DFT results

| formula | symmetry | system | functional | remark | result |
|---|---|---|---|---|---|
| HfC | P63mc | (11-20) surface, 9.4 Å film | DFT-PBE | - | conduction band minimum below the vacuum level 2.78 eV |
| W$_2$NbMoGe$_2$Si$_6$ | No. 6 | - | DFT-PBEsol | - | electronic DOS in a window of about ±0.4 eV centered on the Fermi energy 0.235 states/eV per atom; WMoGeSi$_3$–WNbGeSi$_3$ mixing energy (Pm endmembers as reference) 2.220 meV atom⁻¹ |
| Ge$_3$Si$_3$N$_8$ | No. 174 | neutral Ge vacancy, 28-atom host supercell | DFT-PBEsol | - | total magnetic moment per cell 3.975 μ_B |
| scandium aluminum oxide ScAl$_3$O$_6$ | No. 146 | - | DFT-HSE06 | - | computed largest E$_g$ near the Fermi energy 7.118 eV; computed energy separation between the highest filled and lowest empty states 7.118 eV |
| TiCrSe2 | P-3m1 | (11-20) surface, 7.1 Å film | DFT-PBEsol | - | electron work function 4.21 eV |
| MgZnSSe(11$\bar{2}$0) surface | No. 160 | 8.0 Å thin film | PBE+D3(BJ) | - | IP 6.03 eV |
| ilmenite-type LiNbO$_3$(0001) surface | No. 148 | 14.2 Å thin film | DFT (LDA) | - | IP 7.06 eV |
| yttrium scandium nitride YScN$_2$ | No. 156 | Al at the Sc position (site 3 of 3), site fraction 1/9 | DFT-PBE | - | computed energy separation between the highest filled and lowest empty states 0.096 eV |
| Nb2AsP | Imm2 | (100) surface, 10.2 Å film | DFT-PBE | - | γ$_{surf}$ 2.36 J/m^2 |
| InSe | - | sheet | DFT-r2SCAN | - | conduction band minimum below the vacuum level 3.70 eV |
| Hg$_2$PBr | No. 160 | - | DFT-PBEsol | - | electronic DOS in a window of about ±0.2 eV centered on the Fermi energy 0.132 states/eV per atom |
| zirconium titanium niobium nitride Zr$_2$Ti$_2$NbN$_5$ | No. 71 | (010) slab, 8.8 Å thin film | DFT-PBEsol | - | electronic DOS in a window of about ±0.2 eV centered on the Fermi energy 0.400 states/eV per atom |
| Pb$_2$P$_2$S$_7$(001) surface | No. 5 | 7.3 Å thin film | HSE06@PBE | - | IP 6.43 eV |
| TiNbGe$_2$Si$_2$(100) surface | No. 5 | 6.4 Å thin film | DFT-PBE | - | electronic DOS in a window of about ±0.2 eV centered on the Fermi energy 0.560 states/eV per atom |
| WMo2ReS8 | Pmm2 | neutral S vacancy (next to 1 Mo and 2 Re), 24-atom cell, from the pure elements | r²SCAN+D3(BJ) | - | defect formation energy 1.59 eV |
| TaNbAsP | Imm2 | (010) surface, 6.8 Å film | DFT-PBEsol | - | electronic DOS in a window of about ±0.2 eV centered on the Fermi energy 0.570 states/eV per atom |
| SnSiC$_2$ | No. 156 | In at the Sn position (site 2 of 3), site fraction 1/9 | DFT-PBE | - | lattice parameter along the a axis 3.341 Å; c-axis lattice parameter 16.60 Å; ⟨d⟩ from the doped site to its 4 NNs 2.183 Å; volume change per atom 0.033 % |
| Ge4SSeTe2 | Pm | sheet, 1 layer | DFT (LDA) | - | computed direct band gap 0.753 eV |
| theta-TaN(11$\bar{2}$0) surface | No. 187 | 5.9 Å thin film | DFT-PBE | - | electronic DOS in a window of about ±0.2 eV centered on the Fermi energy 0.559 states/eV per atom |
| WMo$_3$Se$_4$Te$_4$ | No. 6 | neutral Te vacancy (site 3 of 4), vs. pure elements, 24 atoms/cell | rev-vdW-DF2 | - | defect formation energy 2.48 eV |
| fluorite-type CoSi2 | Fm-3m | - | rSCAN | - | electronic DOS in a window of about ±0.4 eV centered on the Fermi energy 0.329 states/eV per atom |
| IrNi3GeSi3 | Pm | Ga substituting for Si (next to 2 Ge, 1 Ir and 5 Ni), 1 in 12 | PET-MAD-S 1.6 (machine-learned potential) | - | substitutional energy 0.20 eV |
| Ga4AlPAs4 | Imm2 | (100) surface, 4.0 Å film | HSE06@PBE | doubtful: the k-points may have missed a band edge, or a crossing of bands | conduction band minimum below the vacuum level 3.41 eV |
| HfSTe | - | neutral Te vacancy in a sheet, +2% in-plane biaxial strain, 36-atom supercell | DFT-PBE | - | height difference Δz between the highest and lowest atoms 3.340 Å; average outward breathing displacement of the defect's nearest neighbours 0.355 Å; maximum atomic displacement in the host lattice 0.367 Å |
| TiSi$_2$TaC$_4$ | No. 156 | vanadium at the Ti position, site fraction 1/4 | RPBE | doubtful: it includes the strain energy of another functional's geometry | substitutional energy 0.76 eV |
| rubidium thallium tin fluoride RbTlSnF$_6$ | No. 156 | (11$\bar{2}$0) slab, 6.2 Å thin film | DFT-PBE | - | IP 6.81 eV |
| GeSiCSn | R3m | Sb substituting for Sn, 1 in 7 | DFT-r2SCAN | - | electronic DOS in a window of about ±0.4 eV centered on the Fermi energy 0.127 states/eV per atom |
| Ga2SeS | R3m | - | revPBE+D3(BJ) | - | computed band gap 1.15 eV |
| hafnium titanium zirconium oxide HfTiZr$_2$O$_8$ | No. 21 | - | vdW-DF-cx | doubtful: the cell and its end members may not have kept one structure | HfZrO$_4$–TiZrO$_4$ mixing energy (I$\bar{4}$m2 endmembers as reference) 4.094 meV atom⁻¹ |
| YAl7N8 | Cmmm | C substituting for N (site 2 of 3), 6.25% C | SCAN | - | largest on-site spin moment 0.288 μ_B |
| titanium rhenium silicide TiReSi | No. 189 | (10$\bar{1}$0) slab, 13.8 Å thin film | DFT-PBE | - | computed band gap 0.00 eV |
| α-Sn(110) surface | No. 227 | 9.4 Å thick hydrogen-passivated film | PET-MAD-S 1.6 (machine-learned potential) | - | surface energy referenced to the bulk and molecular H$_2$ 0.592 J/m^2 |